Computed values

formula, space group, theory, result
KGdPdO₃, "C2/m, No. 12", HSE06, calculated smallest direct gap 3.03 eV
NaCaAlF6, P321, HSE06, calculated smallest direct gap 9.60 eV
scheelite-type barium tungstate, -, HSE06, calculated smallest direct gap 6.38 eV; bandgap calculated with spin–orbit coupling (SOC) 6.27 eV
NaZn₂GaSe₄, "I4̄, No. 82", HSE06, calculated smallest direct gap 2.15 eV